Simulation summary

CdAlSbTe in R3m, Ag substituting for Cd, 1 in 7 by r2SCAN meta-GGA (remark: doubtful) → substitution energy 1.31 eV